Simulation summary

Formula	Symmetry	Method	Remark	ΔEf [eV/atom]
Zr3CN	R32	HSE06	doubtful: it includes the strain energy of another functional's geometry	-1.1
La4C4SO3	Cm	r2SCAN+D3(BJ)	doubtful: it includes the strain energy of another functional's geometry	-1.9
ZrAu2	I4/mmm	MACE-MPA-0 (machine-learned potential)	-	-0.6
LiAgPb2Cl6	R3	LDA	doubtful: it includes the strain energy of another functional's geometry	-1.2
HfZr2SiO8	I-42m	r2SCAN+D3(BJ)	doubtful: it includes the strain energy of another functional's geometry	-3.6
Ca2Pd	I4/mcm	PET-OMat-S (machine-learned potential)	-	-0.5
Y3ScAl4Ge4	Cm	GGA-PBEsol	-	-0.7
Si2O3	P2_1/c	LAK	doubtful: it includes the strain energy of another functional's geometry	-2.1
As2OSeS	P1	GGA-PBEsol	-	-0.5
Zn2SnGeN4	Pc	r²SCAN	-	-0.2
Ca2Rh3Ni2B4	Fmmm	SevenNet-0 (machine-learned potential)	-	-0.5
BaAgAl6	P4/mmm	r2SCAN+SOC	-	-0.2
Ba5OSe4	Immm	r²SCAN	-	-2.4
ordered Hf0.5Ti0.5N	Pmmn	GGA-PBEsol	-	-1.9
Hf2GeTiO8	Cmmm	N12	-	-2.9
Hf3TiSe8	P1	SCAN	doubtful: it includes the strain energy of another functional's geometry	-1.3